Calculated properties

At the PBEsol level, orthorhombic ordered In$_{0.5}$Ga$_{0.5}$S in Pmn2$_1$ shows a mass per unit volume of 4.839 g/cm^3, an average nearest-neighbor distance of 2.382 Å, an a of 3.770 Å, a length of lattice vector b of 4.466 Å, a unit-cell parameter c of 10.14 Å and an average distance from In to its 4 nearest neighbors of 2.571 Å.
According to r²SCAN, a neutral Al-on-P antisite (next to 1 Al and 3 In) in InAl2P3 in P3m1 (24-atom cell) has a highest spin magnetic moment among all atomic sites of 0.001 μB.
According to r²SCAN+D3(BJ), a 2D form of orthorhombic copper(I) sulfate in Fddd (1 layer thick) has an average nearest-neighbor distance of 1.586 Å, a thickness t measured between outermost atomic centres of 1.766 Å, an a of 4.377 Å and a length of lattice vector b of 10.64 Å.
According to LDA, TiWGe2Si2 in C2 has an electronic density of states near the Fermi level (within about 0.4 eV) of 0.366 states/eV per atom.
According to PBE, neutral cobalt on the iron site (CoFe) in B2 CoFe in Pm$\bar{3}$m (32-atom supercell) has an average outward movement of the atoms coordinating the defect site of 0.016 Å and a largest host-atom relaxation distance of 0.027 Å.
At the LDA level, a 2D form of monoclinic MoSeTe in C2/m (1 layer thick) (remark: doubtful) shows an electron band mass of 0.56 mₑ.
At the SevenNet-l3i5+D3(BJ) (machine-learned potential) level, a neutral In-on-P antisite in wurtzite InP in P63mc (36-atom cell, In-rich) shows an E$_{form}$ of 1.4 eV.
According to vdW-DF-cx, the (001) surface of TiAl2 in I41/amd (18.2 Å film) (remark: doubtful: it includes the strain energy of another functional's geometry) has an E$_{surf}$ of 2.0 J m⁻².